compound; system; method; remark; result
HfO2 (amorphous, 6.7 surface OH per nm²); "P atom (in C4H10O3P; bonded to 3 O and C) of reacted BuPO3H2 (split into C4H10O3P (on Hf) and H (on O)), θ = 0.42 nm⁻²"; HSE06 ΔSCF on r²SCAN+rVV10 geometries; "not checked against measurements; one small patch, and a learned potential made the glass; other products may be lower"; core-level P 2p3/2 binding-energy shift (relative to P bonded to 3 O and C in gaseous BuPO3H2) -1.75 eV
1 ML H(fcc)/Ru(0001); P atom (bonded to 3 Cl, and to Ru of the surface) of intact adsorbed PCl3, θ = 0.99 nm⁻²; RPBE ΔSCF on r²SCAN+rVV10 geometries; not checked against measurements; XPS chemical shift of P 2p3/2 vs. P bonded to 3 Cl in PCl3(g) (adsorbate-free surface work function added) -2.55 eV